First-principles data

[optB86b-vdW on r²SCAN geometries] MoP (space group P6̄m2), Al-for-Mo substitution (Al_{Mo}), rich limits from the elemental reference phases or the onset of spontaneous vacancy formation, neglecting secondary compound phases (remark: not checked against measurements): solution energy of Al under Mo-rich conditions, relative to bulk Al = 2.25 eV, solution energy of Al under P-rich conditions, relative to bulk Al = 0.88 eV
[r²SCAN+rVV10] porous organosilicate glass (SiCOH) with two methyl groups to three Si (modelled as Si27C18O45H54), one NH3 molecule, at one cell's lowest site, centred 2.47 Å from the nearest atom of the undisturbed glass, closest contact H to O 2.39 Å (remark: not checked against measurements; the glass is a bond-switching model): energy of solution from the gas phase (negative if energetically favourable) = -0.38 eV, vibrational zero-point contribution to the solution energy E_sol = 0.05 eV
[RPBE on r²SCAN geometries] Nb₂N (space group P3̄1m), Ni-for-Nb substitution (Ni_{Nb}) (remark: not checked against measurements): dissolution energy of Ni with elemental bulk Ni and Nb as reference states = 2.18 eV
[RPBE on r²SCAN geometries] TiAl3 (space group I4/mmm), Ge on Ti's site (remark: not checked against measurements): dissolution energy of Ge with elemental bulk Ge and Ti as reference states = 2.60 eV
[r²SCAN on r²SCAN+rVV10 geometries] densified amorphous SiO2, one Ne atom, at one cell's lowest site, centred 2.77 Å from the nearest atom of the undisturbed glass, closest contact Ne to O 2.79 Å (remark: not checked against measurements; the glass is a bond-switching model): energy of solution from the gas phase (negative if energetically favourable) = -0.03 eV
[PBEsol on r²SCAN geometries] an extra Rh atom in amorphous SiO2, charge 0, mean over cells' lowest sites (remark: not checked against measurements; a learned potential made the glass): incorporation energy with respect to bulk Rh = 4.26 eV, formation energy with μ_Rh set to the energy of an isolated Rh atom = -2.41 eV
[HSE06 on r²SCAN geometries] interstitial Mg in amorphous MgAl₂O₄, defect charge +2, E_F at mid-gap, mean over cells (lowest-energy site in each) (remark: not checked against measurements; a learned potential made the glass): formation energy with μ_Mg set to the energy of an isolated Mg atom = -3.73 eV
[r²SCAN on r²SCAN+rVV10 geometries] amorphous Si4O5N2, one CH4 molecule, at one cell's lowest site, centred 3.24 Å from the nearest atom of the undisturbed glass, closest contact H to O 2.46 Å (remark: not checked against measurements; a learned potential made the glass): energy of solution from the gas phase (negative if energetically favourable) = -0.02 eV
[RPBE on rescaled r²SCAN geometries] Ru (space group P6₃/mmc), interstitial H atom (Hᵢ), lowest-energy site, H coordinated by 6 Ru, relative to gas-phase H₂: solution energy without ZPE correction = 0.40 eV, ΔE_sol (with r2SCAN ZPE correction) = 0.45 eV
[optB86b-vdW on r²SCAN geometries] TaTiN₂ (space group I4₁/amd), Ni-for-N substitution (Ni_{N}), ordered alloy (remark: not checked against measurements): heat of solution of nickel (references: bulk Ni, N₂) = 4.50 eV
[RPBE] Co (space group Fm3̄m), interstitial O atom (Oᵢ), FM, most stable site, O with 6 Co neighbors, O chemical potential from H₂O/H₂ (remark: this method missed its lab check on heats of solution): solution energy without ZPE correction = 2.52 eV, heat of solution with zero-point correction = 2.31 eV
[HSE06 on r²SCAN geometries] one excess La atom in hydrogenated a-SiN at 20 at.% H, defect charge +1, E_F at mid-gap, mean over cells (lowest-energy site in each) (remark: not checked against measurements; the glass is a bond-switching model; the guest binds to a flaw of the glass in some cells): formation energy with μ_La set to the energy of an isolated La atom = -6.94 eV
[PBEsol on r²SCAN geometries] interstitial Mo in amorphous Ti₃₈B₂₅N₃₇, optimized from starting points in the largest free-volume pockets, avg. over sites (remark: not checked against measurements; a learned potential made the glass; the glass settled further at some sites): incorporation energy with respect to bulk Mo = -0.14 eV
[r²SCAN+rVV10 on r²SCAN geometries] interstitial Cu in amorphous TeO₂, defect charge -1, E_F at mid-gap, mean over cells (lowest-energy site in each) (remark: not checked against measurements; a learned potential made the glass): incorporation energy with respect to bulk Cu = 0.88 eV, formation energy with μ_Cu set to the energy of an isolated Cu atom = -3.25 eV
[PBEsol on r²SCAN geometries] ZrN (space group Fm3̄m), W-for-Zr substitution (W_{Zr}), rich limits from the elemental reference phases or the onset of spontaneous vacancy formation, neglecting secondary compound phases (remark: not checked against measurements): solution energy of W under Zr-rich conditions, relative to bulk W = 3.31 eV, solution energy of W under N-rich conditions, relative to bulk W = 0.34 eV
[PBEsol on r²SCAN geometries] Al3Sc (space group Pm-3m), Hf on Sc's site, rich limits set by the pure elements or spontaneous vacancies, ignoring other compounds (remark: not checked against measurements): solution energy of Hf under Al-rich conditions, relative to bulk Hf = -1.65 eV, solution energy of Hf under Sc-rich conditions, relative to bulk Hf = 0.25 eV
[r2SCAN] MoC (space group P6̄m2), Co-for-C substitution (Co_{C}), rich limits from the elemental reference phases or the onset of spontaneous vacancy formation, neglecting secondary compound phases (remark: not checked against measurements): solution energy of Co under Mo-rich conditions, relative to bulk Co = 4.75 eV, solution energy of Co under C-rich conditions, relative to bulk Co = 5.18 eV
[r²SCAN+rVV10 on r²SCAN geometries] an extra Ru atom in amorphous Ga2O3, charge +1, Fermi level at mid-gap, mean over cells' lowest sites (remark: not checked against measurements; a learned potential made the glass; an electronic state is unsure): incorporation energy with respect to bulk Ru = 1.21 eV, formation energy with μ_Ru set to the energy of an isolated Ru atom = -5.46 eV
[PBEsol on r²SCAN geometries] interstitial Rh in amorphous Ir₄₅Ta₅₅, optimized from starting points in the largest free-volume pockets, avg. over sites (remark: not checked against measurements; a learned potential made the glass): incorporation energy with respect to bulk Rh = -0.52 eV, solution energy at the saddle point of the lowest-barrier hop, relative to bulk Rh = 0.94 eV
[PBEsol on r²SCAN geometries] interstitial Li in amorphous Al₃O₃N, defect charge +1, E_F at mid-gap, mean over cells (lowest-energy site in each) (remark: not checked against measurements; a learned potential made the glass): incorporation energy with respect to bulk Li = -1.82 eV, formation energy with μ_Li set to the energy of an isolated Li atom = -3.50 eV
[PBEsol on r²SCAN geometries] AlRu (space group Pm3̄m), Pd-for-Al substitution (Pd_{Al}) (remark: not checked against measurements): dissolution energy of Pd with elemental bulk Pd and Al as reference states = 2.16 eV
[r2SCAN] Ru2Al3 (space group I4/mmm), O trapped at a vacancy of Al, the lowest of the inequivalent Al sites, O next to 4 Al and 1 Ru, one Ru atom moved from its own site to a site of Al, including the vacancy's formation, O taken from H2O with release of H2, removed Al referred to the pure element (remark: not checked against measurements): solution energy without ZPE correction = 3.39 eV, heat of solution with zero-point correction = 3.17 eV
[RPBE on rescaled r²SCAN geometries] Rh (space group Fm3̄m), interstitial Br atom (Brᵢ), most favorable site, Br 6-fold coordinated to Rh, μ_Br referenced to HBr consumed and H₂ formed (remark: not checked against measurements; the small cell strains the interstitial, raising its energy): solution energy without ZPE correction = 7.31 eV, ΔE_sol (with r2SCAN ZPE correction) = 7.33 eV
[r²SCAN+rVV10 on r²SCAN geometries] interstitial Zn in amorphous ZrO₂, q = 0, average of the lowest-energy sites of the cells (remark: not checked against measurements; a learned potential made the glass; charge or spin leaves the guest in some cells): incorporation energy with respect to bulk Zn = 1.32 eV, formation energy with μ_Zn set to the energy of an isolated Zn atom = -0.36 eV
[RPBE on r²SCAN geometries] MoSi₂ (space group I4/mmm), Ni-for-Mo substitution (Ni_{Mo}) (remark: not checked against measurements; may not be converged with the cell's size): dissolution energy of Ni with elemental bulk Ni and Mo as reference states = 2.03 eV
[DD-PBE0 on r²SCAN geometries] interstitial Li in amorphous Nb₂O₅, defect charge +1, E_F at mid-gap, mean over cells (lowest-energy site in each) (remark: not checked against measurements; a learned potential made the glass): formation energy with μ_Li set to the energy of an isolated Li atom = -5.33 eV
[r2SCAN] V₂N (space group P3̄1m), Ru-for-vanadium substitution (Ru_{V}), rich limits from the elemental reference phases or the onset of spontaneous vacancy formation, neglecting secondary compound phases (remark: not checked against measurements): solution energy of Ru under V-rich conditions, relative to bulk Ru = 2.11 eV, solution energy of Ru under N-rich conditions, relative to bulk Ru = 0.47 eV
[PBEsol on rescaled r²SCAN geometries] AlTi (space group P4/mmm), one O atom captured by the Ti monovacancy, O coordination: 2 Al + 3 Ti, vacancy E_f included, O ref.: H₂O with H₂ evolved, Ti ref.: pure element (remark: not checked against measurements; run without spin, though r2SCAN would give the crystal moments): solution energy without ZPE correction = 0.44 eV, ΔE_sol (with r2SCAN ZPE correction) = 0.21 eV
[r²SCAN+rVV10 on r²SCAN geometries] an extra Al atom in amorphous Ga2O3, charge +3, Fermi level at mid-gap, mean over cells' lowest sites (remark: not checked against measurements; a learned potential made the glass): incorporation energy with respect to bulk Al = -6.38 eV, formation energy with μ_Al set to the energy of an isolated Al atom = -10.12 eV
[r²SCAN on r²SCAN+rVV10 geometries] amorphous SiBCN containing 8 atomic percent hydrogen (modeled as Si₂₈B₂₄N₅₄C₈H₁₀), one He atom, most stable site in a single supercell, center 3 Å from the nearest unperturbed host atom, shortest guest–host distance d(He–H) = 3.01 Å (remark: not checked against measurements; the glass is a bond-switching model): energy of solution from the gas phase (negative if energetically favourable) = 0.00 eV
[r2SCAN] TaC (space group Fm3̄m), Si-for-Ta substitution (Si_{Ta}) (remark: not checked against measurements): dissolution energy of Si with elemental bulk Si and Ta as reference states = 3.58 eV
[PBEsol on r²SCAN geometries] an extra Sn atom in hydrogenated amorphous silicon nitride (SiN:H) with 20% H, charge 0, mean over cells' lowest sites (remark: not checked against measurements; the glass is a bond-switching model; the guest binds to a flaw of the glass in some cells): incorporation energy with respect to bulk Sn = 1.54 eV, formation energy with μ_Sn set to the energy of an isolated Sn atom = -2.03 eV